Simulation summary

Formula	Symmetry	Case	Method	Result
Sr4IrCl3	No. 13	-	r2SCAN+rVV10	Sr 4d partial density of states at the Fermi level per eV per Sr atom 0.14; Ir 5d partial density of states at the Fermi level per eV per Ir atom 0.019; Cl 3p partial density of states at the Fermi level per eV per Cl atom 0.014
FePdAgAu	No. 99	Mössbauer signal from 197Au nuclei	DFT (r2SCAN)	quadrupole splitting ΔEQ of Au 0.48 mm/s; principal component of the electric field gradient at the gold site 4.50 ×10²¹ V/m²; gold electric field gradient (EFG) asymmetry parameter 0.00
Rb2CuBrF6	No. 139	-	r2SCAN shifted to the HSE06 gap	direct contribution to the absorption coefficient at 589 nm 40 per μm
Sc2TiCu	No. 123	-	DFT (r2SCAN)	maximum magnon propagation speed 57 km/s
Ti2CrIr2AuAl2	P-4m2	-	DFT (r2SCAN)	principal component of the electric field gradient at the gold site 2.66 ×10²¹ V/m²; gold electric field gradient (EFG) asymmetry parameter 0.00; unsigned quadrupole coupling constant (QCC) of Au 35.1 MHz; max. NQR freq. (Au) 17.6 MHz
K2Tl2OsO6	No. 12	Mössbauer signal from 189Os nuclei	DFT (r2SCAN)	eQV_zz(Os) 14.02 mm/s; principal component of the electric field gradient at the osmium site 19.7 ×10²¹ V/m²; osmium electric field gradient (EFG) asymmetry parameter 0.37
Lu(OH)2Cl	No. 62	at a temperature of 300 K	r2SCAN+rVV10	phonon frequency at 90% of cumulative κ_lat (grain size 100 nm) 294 1/cm
Ca2PtSn	No. 11	-	DFT (r2SCAN)	principal component of the electric field gradient at the platinum site -41.8 ×10²¹ V/m²; platinum electric field gradient (EFG) asymmetry parameter 0.17